Calculated properties

Task: estimate the rev-vdW-DF2//r2SCAN+rVV10 result for the reaction Si2H6 → SiH3* + SiH3* on bare Si0.5Ge0.5(100), with buckled dimers (p(2×2)) (1.22 nm² cell) (remark: not checked against measurements; one random arrangement of the alloy).
Answer: ΔE, separated reactants → adsorbed products -1.85 eV

Task: estimate the r2SCAN+rVV10 result for the reaction Si-F + H2O → Si-OH + HF of one molecule with one Si-F bond in F-doped silicon oxide (SiOF) with 7 at.% F (amorphous Si36F8O68 model) (at one 1.59 Å bond picked for a low transition state, with the attacked Si bonded to 1 F and 3 O, and the leaving F to 1 Si, in the product) (remark: the glass is a bond-switching model).
Answer: Si–O_mol distance at the attacked Si 1.61 angstrom

Q: What does optB88-vdW//rev-vdW-DF2 give for the elementary step CH2CHC* + O* → CHCHC* + OH* on Ir(211) (remark: the same calculation in rev-vdW-DF2 missed its lab check)?
A: The E_a relative to separately adsorbed reactants is 1.67 eV.

Task: estimate the harmonic transition-state theory on r2SCAN+rVV10//rev-vdW-DF2 result for the reaction Ru(CH3C(O)CHC(CH2)O)(acac)(CO)2* → Ru(acac)(CO)2* + CH3C(O)CHC(CH2)O* on Ru(0001) (acac: acetylacetonate) (remark: the same calculation in rev-vdW-DF2 missed its lab check on barriers; no saddle, as the path falls straight to the products).
Answer: log10 of the forward rate constant in s⁻¹ at 200 °C 7.0, log10 of the forward rate constant in s⁻¹ at 300 °C 7.9, log10 of the forward rate constant in s⁻¹ at 400 °C 8.5 and log10 of the reverse rate constant in s⁻¹ at 300 °C, per site at unit coverages 3.6

Task: estimate the r²SCAN result for a Ga atom (neighbours O at 1.85, 1.89, 1.95 and 2.32 Å; nearest metal Ga at 2.89 Å; 2.04 Å from the defect) with the most spin in its sphere at an O vacancy holding one H (charge 0; as H on metal; the missing O was bonded to 3 Ga; nearest metals Ga at 1.6 Å, Ga at 2.0 Å, Ga at 2.1 Å, Ga at 3.3 Å and Ga at 3.4 Å) in amorphous-phase Ga2O3 (remark: a learned potential made the glass; this form is never the stable one in HSE06).
Answer: local s spin magnetization inside the PAW sphere 0.092 electrons, p-orbital spin population in the atom's PAW sphere 0.082 electrons and d-projected spin population within the atomic PAW sphere 0.013 electrons

Task: estimate the r2SCAN-D4//ωB97X-D3(BJ) result for the gas-phase dissociative electron attachment e⁻ + c-Si6H12 → H11Si6 (SMILES [SiH]1[SiH2][SiH2][SiH2][SiH2][SiH2]1) + H⁻ (parent molecule: cyclohexasilane) (remark: not checked against measurements).
Answer: thermodynamic threshold energy at 0 K 2.74 eV

Q: What does HSE06 (relaxed in HSE06) give for interstitial H in amorphous In-Ga oxide (In:Ga = 1:2) (mean over sites) (remark: a learned potential made the glass; probably too shallow; leaves out levels buried in the valence band, so may be too shallow)?
A: The filled H KS level vs. CBM, -1 charge state is -2.45 eV.

Task: estimate the rev-vdW-DF2//PBE0-D3(BJ) result for the gas-phase reaction MoO2Br → MoOBr + O (remark: not checked against measurements).
Answer: molar reaction enthalpy at 298 K 685.1 kJ mol⁻¹

Q: What does HSE06 give for an As–Pt defect pair (As_Si–Pt_Si) in elemental silicon (charge 0, spin 1/2, about Cs symmetry, nucleus: Si with 4 Si at 2.35 to 2.36 Å, 5.95 Å from the atom with the most spin, mean of 2 alike)?
A: The local spin population from Voronoi analysis is 0.034 electrons, the integrated s spin density inside the atomic PAW sphere is 0.004 electrons, the p-orbital spin population in the atom's PAW sphere is 0.013 electrons and the d-orbital spin population in the atom's PAW sphere is 0.001 electrons.

Q: What does r2SCAN+rVV10 give for the reaction O-H* + Ru(EtCp)(NC4H4) → O-Ru(EtCp)* + pyrrole (Ru(EtCp)(NC4H4) = (ethylcyclopentadienyl)(pyrrolyl)ruthenium) on hydroxylated monoclinic ZrO2(-111) with 4.5 bridging OH nm⁻² (slab cell with a surface area of 1.33 nm²)?
A: The length of the new Ru-O bond in the product is 1.95 angstrom.

Task: estimate the r²SCAN result for N on O's site in a stack of amorphous SiO2 between TiN(001) electrodes with 1.7 more O per nm² (9.7 Å from the electrode's outer plane at interface 1, in the amorphous SiO2, at a site bonded to 2 Si, 8.6×10¹³ per cm²) (remark: one site in one model; a level is partly filled, so the charge isn't a whole one).
Answer: electron transfer to the electrode from the defect (QTAIM/Bader), number of electrons -0.36 and Bader charge on N -2.16 e

Q: What does RPBE on rescaled r2SCAN geometries give for interstitial Cl in AuAl2 in Fm-3m (another low site, Cl next to 2 Al and 2 Au, host Al displaced off the lattice sites, 1.67 Å from the nearest ideal Al site) (remark: not checked against measurements)?
A: The energy relative to the most stable r2SCAN site (Cl with 4 Al and 1 Au neighbors, host Au displaced off the lattice sites) excluding zero-point energy is 0.05 eV.